Computed values

Within GW (G0W0 from PBE), ordered Al₀.₇₅Ga₀.₂₅P (No. 215) is found to have a theoretical bandgap energy of 2.2 eV.